{"compound": "triclinic CrMnOF₅", "space_group": "P1", "system": "transition: Néel", "method": "r2SCAN+rVV10 fit to orders, mean field", "T_N^MF (total-energy mapping) [K]": 621}
{"compound": "La2Rh3Ga", "space_group": "R-3m", "method": "r2SCAN", "density [g/cm3]": 9.52, "cohesion energy [eV atom⁻¹]": 5.37, "D(E_F) [per eV per atom]": 0.38}
{"compound": "monoclinic Hf₂Br₆Cl", "space_group": "C2", "method": "HSE06", "computed E_g (direct) [eV]": 1.70}
{"compound": "orthorhombic Mo₂TiMgO₆", "space_group": "Imm2", "system": "transition: Néel", "method": "r2SCAN+U fit to orders", "Curie-Weiss temperature from energy mapping [K]": -156, "magnon bandwidth W from a fit to the energies of magnetic configurations [meV]": 21, "magnon speed from a fit to the energies of magnetic configurations [km s⁻¹]": 6.8}
{"compound": "monoclinic Co₂AsO₄Cl", "space_group": "P2₁/m", "method": "r2SCAN+U", "density [g/cm3]": 4.30}
{"compound": "tetragonal Hg₄PdNi", "space_group": "P4/mmm", "method": "r2SCAN", "density [g/cm3]": 12.87, "energy above the convex hull of competing phases [meV atom⁻¹]": 56, "cohesion energy [eV atom⁻¹]": 1.82, "D(E_F) [per eV per atom]": 0.51}
{"compound": "tetragonal thallium hafnium bromide", "space_group": "P4/mnc", "method": "HSE06", "computed E_g [eV]": 4.0}
{"compound": "monoclinic Al₄W₃Ge₂", "space_group": "C2", "method": "r2SCAN", "E_form [eV atom⁻¹]": -0.1}
{"compound": "rock-salt lead selenide", "space_group": "Fm-3m", "method": "r2SCAN+rVV10", "density [g/cm3]": 8.20, "energy above the convex hull of competing phases [meV atom⁻¹]": -356, "cohesion energy [eV atom⁻¹]": 3.57, "measured": "density 8.269 g/cm³ (clausthalite, X-ray), cohesive energy 523 kJ/mol (heats of formation)"}
{"compound": "MgTa2S4", "space_group": "Pnnm", "method": "r2SCAN", "computed band gap volume deformation potential [eV]": -1.14, "band gap pressure coefficient [meV per GPa]": 11.7, "computed derivative of the smallest direct bandgap with respect to ln V [eV]": -1.18}
{"compound": "Bi2O2BrCl", "space_group": "P4mm", "method": "r2SCAN+D4", "volume [Å³ per atom]": 20}
{"compound": "tetragonal VNa₂CsO₄", "space_group": "I-42m", "method": "r2SCAN", "volume [Å³ per atom]": 17}
{"compound": "tetragonal Rh₉H", "space_group": "I4/mmm", "method": "r2SCAN", "density [g/cm3]": 12.22, "energy above the convex hull of competing phases [meV atom⁻¹]": 31, "cohesion energy [eV atom⁻¹]": 5.08, "D(E_F) [per eV per atom]": 1.19}
{"compound": "tetragonal CuYOSe", "space_group": "P4/nmm", "method": "r2SCAN+rVV10", "density [g/cm3]": 6.37, "energy above the convex hull of competing phases [meV atom⁻¹]": 8, "cohesion energy [eV atom⁻¹]": 5.72}
{"compound": "B2 RuHf", "method": "PBE", "magnetic moment [μ_B/atom]": 0.0}
{"compound": "tetragonal Ba₁₀O", "space_group": "P-4", "system": "treated as non-magnetic", "method": "r2SCAN", "density [g/cm3]": 3.34, "cohesion energy [eV atom⁻¹]": 2.57, "D(E_F) [per eV per atom]": 1.372}
{"compound": "orthorhombic barium selenate", "space_group": "Cmcm", "method": "r2SCAN", "density [g/cm3]": 4.23, "energy above the convex hull of competing phases [meV atom⁻¹]": 35, "cohesion energy [eV atom⁻¹]": 4.49}
{"compound": "monoclinic RhCuCs₃O₅", "space_group": "C2/m", "method": "r2SCAN", "computed E_g (direct) [eV]": 1.24}
{"compound": "orthorhombic Hg₄NaF₅", "space_group": "Pmn2₁", "method": "PET-MAD, harmonic (on a structure that the potential relaxed and DFT didn't)", "wavenumber of the lowest-lying q = 0 optical phonon computed with an ML potential (negative for an unstable mode) [cm^-1]": 15, "MLIP highest zone-center phonon frequency without the non-analytical correction [cm^-1]": 434, "minimum phonon frequency over cell-doubling q-points with a machine-learned interatomic potential (negative values denote imaginary frequencies) [cm^-1]": -42, "most negative phonon frequency (MLIP, 0 if no imaginary modes) [cm^-1]": -42, "phonon ω_max (MLIP) [cm^-1]": 434}
{"compound": "YBS3", "space_group": "Pna21", "method": "PBE", "density [g/cm3]": 3.35, "energy above the convex hull of competing phases [meV atom⁻¹]": 50, "cohesion energy [eV atom⁻¹]": 5.15}
{"compound": "tetragonal SrLi₂As₂", "space_group": "P4/mmm", "method": "r2SCAN+rVV10", "volume [Å³ per atom]": 21}
{"compound": "Co2HCl3", "space_group": "P6322", "method": "r2SCAN+U", "E_form [eV atom⁻¹]": -0.6}
{"compound": "Ba2BiAt", "space_group": "I41/amd", "method": "r2SCAN+rVV10", "density [g/cm3]": 6.15, "energy above the convex hull of competing phases [meV atom⁻¹]": 14}
{"compound": "WReB2", "space_group": "I41md", "method": "r2SCAN", "volume [Å³ per atom]": 10}